Calculated properties

At the DFT (r2SCAN) level, Li₂MnP₂ (I4̄2d, No. 122) shows a spin polarisation P of the electric current of 100 %, a min. plasma freq. over all directions of 1.42 eV, a plasma frequency maximized over polarization directions of 2.35 eV, a ρλ figure of merit of 43.9 10⁻¹⁶ Ω m², a best-axis ρλ product of 33.6 10⁻¹⁶ Ω m² and a resistivity times electron mean free path along the axis where the product is largest of 113.2 10⁻¹⁶ Ω m².
According to DFT (r2SCAN), Fe₃GaN (R3̄m, No. 166) has a spin polarisation P of the electric current of 0.0 %, a min. plasma freq. over all directions of 0.75 eV, a plasma frequency maximized over polarization directions of 1.64 eV, a ρλ figure of merit of 61.9 10⁻¹⁶ Ω m², a best-axis ρλ product of 46.8 10⁻¹⁶ Ω m² and a resistivity times electron mean free path along the axis where the product is largest of 173.5 10⁻¹⁶ Ω m².